DFT results

P4O6S4 in #120 (gap: G0W0) was studied in the Bethe-Salpeter equation (on r²SCAN's bands), where its binding energy of the lowest singlet exciton by the Bethe-Salpeter equation equals 1.335 eV, its separation of the lowest singlet from the first that isn't dark equals 111 meV and its height of the lowest singlet exciton above the lowest triplet equals 542.2 meV.

ScOBr in #59 was studied in the Bethe-Salpeter equation (on r²SCAN's bands), where its binding energy of the lowest singlet exciton by the Bethe-Salpeter equation equals 0.730 eV, its height of the first bright exciton above the lowest singlet equals 4 meV, its total oscillator strength of the first bright exciton equals 2.45 per nm³ and its height of the lowest singlet exciton above the lowest triplet equals 95.1 meV.

K2YScSe4 in P2/m was studied in the Bethe-Salpeter equation (on r²SCAN's bands), where its binding energy of the lowest singlet exciton by the Bethe-Salpeter equation equals 0.245 eV, its separation of the lowest singlet from the first that isn't dark equals 0.000 meV and its height of the lowest singlet exciton above the lowest triplet equals 28.7 meV.

Within the Bethe-Salpeter equation (on r²SCAN's bands), TiGe2TeF6 in #38 is found to have a binding energy of the lowest singlet exciton by the Bethe-Salpeter equation of 0.347 eV and a height of the lowest singlet exciton above the lowest triplet of 8.0 meV.

Within the Bethe-Salpeter equation (on r²SCAN's bands), Ba2OS in #166 is found to have a binding energy of the lowest singlet exciton by the Bethe-Salpeter equation of 0.315 eV, a height of the first bright exciton above the lowest singlet of 4 meV, a total oscillator strength of the first bright exciton of 0.71 per nm³ and a height of the lowest singlet exciton above the lowest triplet of 35.6 meV.

Li2InGaO4 in #7 was studied in the Bethe-Salpeter equation (on r²SCAN's bands), where its binding energy of the lowest singlet exciton by the Bethe-Salpeter equation equals 0.442 eV, its height of the first bright exciton above the lowest singlet equals 0.000 meV and its height of the lowest singlet exciton above the lowest triplet equals 73.1 meV.

Within the Bethe-Salpeter equation (on r²SCAN's bands), CHF in #38 is found to have a binding energy of the lowest singlet exciton by the Bethe-Salpeter equation of 1.634 eV, a height of the first bright exciton above the lowest singlet of 0.000 meV, a total oscillator strength of the first bright exciton of 1.73 per nm³ and a height of the lowest singlet exciton above the lowest triplet of 269.2 meV.

NOF in #62 was studied in the Bethe-Salpeter equation (on r²SCAN's bands), where its binding energy of the lowest singlet exciton by the Bethe-Salpeter equation equals 4.139 eV, its height of the first bright exciton above the lowest singlet equals 11 meV, its total oscillator strength of the first bright exciton equals 0.14 per nm³, its best-polarised oscillator strength of the first bright exciton equals 0.4 per nm³ and its splitting between the lowest singlet and triplet excitons equals 841.7 meV.

delafossite AgScO2 in #166 was studied in the Bethe-Salpeter equation (on r²SCAN's bands), where its binding energy of the lowest singlet exciton by the Bethe-Salpeter equation equals 0.316 eV, its height of the first bright exciton above the lowest singlet equals 0.000 meV, its total oscillator strength of the first bright exciton equals 9.01 per nm³, its best-polarised oscillator strength of the first bright exciton equals 13.5 per nm³ and its height of the lowest singlet exciton above the lowest triplet equals 71.2 meV.

Within the Bethe-Salpeter equation (on r²SCAN's bands), CaCl2 in #166 is found to have a binding energy of the lowest singlet exciton by the Bethe-Salpeter equation of 1.486 eV, a height of the first bright exciton above the lowest singlet of 0.000 meV, a total oscillator strength of the first bright exciton of 1.03 per nm³ and a height of the lowest singlet exciton above the lowest triplet of 185.4 meV.

Within the Bethe-Salpeter equation (on r²SCAN's bands), AlICl4 in C2/c is found to have a binding energy of the lowest singlet exciton by the Bethe-Salpeter equation of 1.603 eV, a height of the first bright exciton above the lowest singlet of 1388 meV, a total oscillator strength of the first bright exciton of 0.16 per nm³, a best-polarised oscillator strength of the first bright exciton of 0.5 per nm³ and a height of the lowest singlet exciton above the lowest triplet of 717.1 meV.

Ba2(O2)F2 in #12 (gap: HSE06) was studied in the Bethe-Salpeter equation (on r²SCAN's bands), where its binding energy of the lowest singlet exciton by the Bethe-Salpeter equation equals 1.299 eV and its height of the lowest singlet exciton above the lowest triplet equals 991.8 meV.